amorphous SiO2 with 4.1 OH per nm², etch step (*O)2Si(OH)2 + H2O(g) → (*O)Si(OH)3 + *OH (H2O breaking the Si-O back bond), at a site where one Si atom starts bonded to O at 1.60, O at 1.63, O at 1.64, O at 1.64 Å, 1.45 nm² cell / r²SCAN+rVV10 (remark: one patch of a glass that a learned potential made; one site of one small amorphous model; the surface is metastable, as it has a lower form) / Si-O distance of the newly formed bond in the product: 1.63 Å / O-H distance of the newly formed bond in the product: 0.98 Å